MgBeSn2P4 (space group I-4) | r2SCANh | net magnetic moment μ: 0.00 μB/atom
LiFe7Co16Sn7P (space group I4mm) | r²SCAN | net magnetic moment μ: 1.31 μB/atom
HgBe4Te5 (space group P-4m2) | r2SCAN+rVV10 | net magnetic moment μ: 0.00 μB/atom
PtSO4 (space group C2/c) | r²SCAN | net magnetic moment μ: 0.00 μB/atom